Computed values

With MACE-MPA-0 (machine-learned potential), we obtain for rhombohedral SrCO3 (space group R3m) (uniaxial strain ∥ [1-100]: -1%) an energy relative to the unstrained structure of 0.437 meV/atom and a σ (uniaxial, tension positive) of -1.014 GPa.

With MACE-MPA-0 (machine-learned potential), we obtain for orthorhombic CdZn3Te3Se (space group Pmm2) an isotropic shear modulus μ (Hill approximation) of 18.57 GPa, a polycrystalline Young's modulus (Hill) of 48.70 GPa, a maximum zone-centre vibrational frequency of the computational cell of 183.5 cm-1, a CdZn3Se4–CdZn3Te4 mixing energy (Pmm2 endmembers as reference) of 22.73 meV/atom, a VRH Poisson's ratio of 0.311 and a longitudinal wave speed c_L in a polycrystal of 3.558 km/s.

With HSE06 hybrid DFT, we obtain for tetragonal TaNi3Al2 (space group P4/mmm) (same cell size and shape as TaIr3Al2) a mean density of states in a window of roughly ±0.2 eV centred on E_F of 0.638 states/eV per atom.

With r²SCANh+SOC, we obtain for triclinic Mg2Zn4Se3S2Te (space group P1) a V/N of 23.6 Å3/atom.

Calculations on rhombohedral InRhTe2 (space group R-3m) (same cell size and shape as AuRhTe2) with DFT (PBEsol) yield a mean density of states in a window of roughly ±0.2 eV centred on E_F of 0.424 states/eV per atom, an average Fermi velocity of 5.704 10⁵ m/s, a free-carrier plasma energy averaged over all directions of 4.117 eV, a basal-plane Drude plasma energy ħω_p of 4.532 eV, a c-axis Drude plasma frequency of 3.126 eV and a direction-averaged resistivity scaling figure of merit (ρ_0λ) of 19.88 10⁻¹⁶ Ω m².

With DFT-LDA, we obtain for Tl3In2Cl2Br3 (space group Cm) (+1.2% biaxial strain in the (001) plane) a V/N of 32.0 Å3/atom.

Calculations on monoclinic RbLiZn3O4 (space group Cm) with DFT (PBEsol) (remark: without LO-TO splitting) yield a highest Γ-point phonon frequency of 612 cm-1.

Calculations on tetragonal Cs2KRbTe2 (space group P-4m2) with DFT (PBEsol) yield a bulk modulus B_0 of 12 GPa.

Calculations on Zn2In3AlO8 (space group R-3m) with evGW0@PBEsol yield a theoretical E_gap of 3.34 eV.

Calculations on monoclinic Cu4Zn2Sn2SeS7 (space group Pm) with DFT (PBEsol) yield a V/N of 19.8 Å3/atom.

Calculations on tetragonal SiGeC2 (space group P-4m2) with PET-OMAD-S (machine-learned potential) yield an isotropic shear modulus μ (Hill approximation) of 157.8 GPa, a polycrystalline Young's modulus (Hill) of 373.0 GPa, a maximum zone-centre vibrational frequency of the computational cell of 790.7 cm-1, a SiC–GeC mixing energy (F-43m endmembers as reference) of 14.36 meV/atom, a VRH Poisson's ratio of 0.182 and a longitudinal wave speed c_L in a polycrystal of 9.322 km/s.

With HSE06 hybrid DFT, we obtain for BaSr3Ni4Si4 (space group I4mm) (+1.5% biaxial strain in the (100) plane) a V/N of 25.1 Å3/atom.

With r²SCAN+D3(BJ), we obtain for monoclinic RhGaBr6 (space group C2) a V/N of 26.9 Å3/atom.

With HSE06 hybrid DFT, we obtain for trigonal In2GaP2Sb (space group P3m1) an elastic constant C33 of 127.1 GPa, an elastic constant C44 of 29.34 GPa, a VRH Poisson's ratio of 0.279, an estimated Vickers hardness (empirical correlation) of 4.692 GPa, a longitudinal wave speed c_L in a polycrystal of 4.512 km/s and a v_t (polycrystal) of 2.497 km/s.

With TM, we obtain for cubic ZrIrAuIn (space group F-43m) a heat of formation of -0.46 eV/atom.

With LAK, we obtain for cubic Ta2MoCr (space group Fm-3m) a mean density of states in a window of roughly ±0.2 eV centred on E_F of 0.936 states/eV per atom and an average Fermi velocity of 5.040 10⁵ m/s.